{"formula": "HfZrO4", "sg": "I-4m2", "xc": "DFT-PBEsol", "configurational energy relative to the ordered C2/m structure containing 25% unlike pairs [meV atom⁻¹]": -0.553}
{"formula": "TiSnS4", "case": "isolated sheet, using the TiSnSe4 cell parameters", "xc": "DFT-HSE06", "ionisation energy [eV]": 7.05}
{"formula": "GaB5N5P", "sg": "P3m1, no. 156", "xc": "r²SCAN+rVV10", "near-Fermi-level density of states (DOS, window half-width ≈ 0.4 eV) [states/eV per atom]": 0.130}
{"formula": "Al2PAs", "sg": "P-4m2", "xc": "r²SCAN+D3(BJ)", "V/N [Å^3/atom]": 21.4}